DFT results

Within r2SCAN meta-GGA, layered hexagonal (held flat) AlN with Sr on 8.33% of the cation sites and Zr on 8.33% of the cation sites (stress-free, one quasi-random Al40Sr4Zr4N48 cell) (remark: not checked against measurements) is found to have an a-axis lattice parameter of 3.411 Å and a unit-cell parameter c of 4.362 Å.

Within r2SCAN with half a core hole, an O atom (neighbours Ga at 1.81 Å (which has 4 O), Zn at 1.90 Å (4 O), Zn at 2.00 Å (3 O); 3.02 Å from the defect) at an O vacancy (charge 0; the missing O was bonded to 2 In, 1 Ga and 1 Zn; nearest metals Zn at 1.4 Å, In at 1.8 Å, In at 2.3 Å, Ga at 2.7 Å and Ga at 3.8 Å) in non-crystalline In–Ga–Zn oxide with [In]:[Ga]:[Zn] = 2:3:1 (1 eV broadening, energies calibrated against the measured ZnO peak) (remark: not checked against measurements; a learned potential made the glass) is found to have an absolute height of the 1st of 3 peaks in the oxygen K-edge absorption spectrum of 1.28 Mb, an O K-edge XAS peak cross-section (peak 2 of 3) of 0.61 Mb and an O K-edge NEXAFS cross section at the 3rd of 3 maxima of 0.53 Mb.

An ordered monolayer of the alcohol C4H10O (R-OH → RO* + ½ H2, R = butyl) on bare Au(111) surface (grafting density 5.49 molecules/nm², 2 per simulation cell) was studied in rev-vdW-DF2 (remark: this kind of calculation missed its lab check; without the herringbone reconstruction), where its height of the monolayer's topmost atom above that of the uncoated surface, excluding hydrogen atoms equals 6.1 Å.

Within DFT-LDA, antipolar o-Hf0.5Zr0.5O2 (Pbca) (epitaxially strained to the (101) plane of the polar phase at -1% biaxial strain, in its own lowest-energy orientation, single Hf16Zr16O64 SQS) (remark: not checked against measurements) is found to have a pseudocubic lattice parameter, shortest axis of 4.947 Å, an intermediate pseudocubic lattice constant of 5.005 Å and a longest pseudocubic lattice constant of 5.186 Å.

Within rev-vdW-DF2, solid C9H19BN2 (SMILES [BH3-]c1n(C(C)C)cc[n+]1C(C)C) (crystal of discrete molecules packed in P21/c, 4 f.u. in the primitive cell) (remark: this method missed its lab check on differences between like compounds; probably too high, as the crystal has no thermal expansion or disorder; a very soft mode may overstate the entropy and pressure) is found to have a ΔS_subl (T = 298 K, P = 1 bar) of 240 J/(mol K).

a free-standing (010) slab of polar orthorhombic (Pca21) Hf0.5Zr0.5O2 with 6 cation layers (polar axis: c, cation order: alternating Hf/Zr planes, added O (as peroxide): 2 per face per 27 Å² cell) was studied in r2SCAN on r2SCAN+rVV10 geometries (remark: not checked against measurements; the bare film is only metastable), where its adsorption energy per O atom as peroxide, relative to the bare film and O2 (negative if favorable) equals 0.148 eV.

A cobalt substitutional on zinc (Co_Zn) in MgZnSe2 [#115] (alloy with an ordered atomic arrangement) was studied in DD-RSH-CAM, where its nearest-neighbour distance dNN of Co (neighbour: Se), charge 0 equals 2.50 Å and its off-center distance of the Co dopant, charge state 0 equals 0.00 Å.

The etch step *AsH2 + *AsH → *As + AsH3(g) (AsH3 forming from AsH2 and a neighbouring AsH; once the site has reacted with 3 HBr) on unpassivated GaAs(110) surface (periodic slab with a lateral area of 1.35 nm²) was studied in r2SCAN+rVV10 (remark: its k-points omit Γ, so the gap may be too wide; the initial surface may have a lower form), where its highest occupied level of the slab relative to the vacuum level before reaction equals -6.05 eV and its energy of the lowest unoccupied state of the initial slab, referenced to vacuum equals -4.30 eV.

An O atom (bonded to 3 In at 2.04 to 2.14 Å) in amorphous InGaO_x (In/Ga = 3/1) (quenched sample no. 6, free of defects) was studied in HSE06 on r2SCAN geometries (remark: such values missed their lab check; a learned potential made the glass), where its ¹⁷O quadrupole coupling C_Q (eQV_zz/h) equals 5.22 MHz.

Within PBEsol on r2SCAN geometries, substitutional Ag on the Ta site in amorphous Ni50Ta50 (arithmetic mean over sites) (remark: not checked against measurements; a learned potential made the glass; only 2 sites gave a value) is found to have a substitutional formation energy referenced to bulk Ag and bulk Ta of 0.73 eV.

Within PBEsol (partly with r2SCAN force constants) + T-matrix and Boltzmann transport, a vacancy on N's site in wurtzite InN [P63mc] (charge +1, no free-carrier scattering, 1e20 defects/cm³, averaged over directions) (remark: the same calculation in r2SCAN missed its lab check on dopants that give free carriers; the defect's scattering is probably a little low; the host's gap nearly or wholly closes in this functional; a lower structure may have been missed; this charge state may not be the stable one) is found to have a relative decrease in lattice thermal conductivity κL at 300 K of 66 % and an increase in inverse thermal conductivity at 300 K of 17 m K/kW.

Within r2SCAN ΔSCF, the nitrogen-carbon pair (N_O–C_O) in monoclinic zirconium dioxide [#14] (charge +3, on the O site with 3 Zr at 2.05 to 2.16 Å, atom: N with 1 C at 1.18 Å and 3 Zr at 2.37 to 2.80 Å, part of the defect) (remark: such values missed their lab check) is found to have a N 1s XPS chemical shift vs. N on the O site (q = -1) of 4.68 eV, an initial-state N 1s binding-energy shift with respect to the N_O defect with charge -1 of 3.86 eV and a final-state contribution to the N 1s core-level shift relative to N on the O site in charge state -1 of 0.82 eV.

Within rev-vdW-DF2, the band of the antisymmetric C-H stretch of CH3 bonded to Al (4 modes per cell) at the reacting site before the step O-H* + O-AlMe2* → (O)2AlMe* + CH4 (earlier: AlMe3 monomer binds at O-H and loses Me as CH4) on amorphous InGaZnO4 with 6.9 OH per nm² (1.2 nm² cell) (remark: one small patch, and a learned potential made the glass) is found to have a mean bond distance of the stretching bonds of 1.105 Å.

Within HSE06 hybrid DFT, interstitial H (charge 0; as H on metal; nearest metals Zn at 1.8 Å, Ga at 2.7 Å, Zn at 2.9 Å, In at 2.9 Å and In at 3.2 Å) in non-crystalline In–Ga–Zn oxide with [In]:[Ga]:[Zn] = 1:1:2 (remark: not checked against measurements; a learned potential made the glass; the structure isn't a minimum in HSE06) is found to have an energy relative to the mean of the two neighbouring charge states, positive if this form is never stable, counting only the hydride at -1 of 1.93 eV.

Within HSE06 hybrid DFT, a gold substitutional on aluminum (Au_Al) in α-aluminum oxide [#167] (q = +1, S = 1/2, approximately C1 symmetry) is found to have a spin population summed over all Al atoms of 0.00 electrons, a spin population summed over all Au atoms of 0.41 electrons and a spin population summed over all O atoms of 0.59 electrons.

Within r2SCAN meta-GGA, substitutional As on the Ga site at the P core of the Lomer edge dislocation in gallium(III) phosphide [#216] (Burgers vector 1/2⟨110⟩, line along ⟨110⟩, glide plane (001), core structure: 5/7 ring, one defect per 15.4 Å of line) (remark: this method missed its lab check in Si; may be much too strong, as the cell's other dislocations add to the shear; the crystal between the cell's cores is strongly sheared) is found to have a segregation energy from the bulk (charge state +1) to the dislocation core (charge state 0), Fermi level at mid-gap, sign chosen so that positive means attraction of 1.21 eV, a binding energy to the dislocation in charge state +1 (positive = attractive) of 0.59 eV, a binding energy to the dislocation in charge state 0 (positive = attractive) of 1.15 eV and a binding energy to the dislocation in charge state -1 (positive = attractive) of 1.98 eV.